First-principles data

Crystal, Symmetry, Method, Saturation magnetic polarisation Js [T], Degree of spin polarisation at the Fermi energy [%]
La5ZnPb3, No. 193, r²SCAN, 0.099, 66